DFT results

| Crystal | Symmetry | Method | Formation energy [eV/atom] |
|---|---|---|---|
| SnCdO2 | P4/nmm | rev-vdW-DF2 | -1.14 |